First-principles data

## RbMnCr2O8 (P-1, no. 2)
r2SCAN+U results
electron mass (at 9° from a): 5.6 m_e
electron mass (at 18° from the normal to the ac plane): 16 m_e
electron mass (at 19° from c): 36 m_e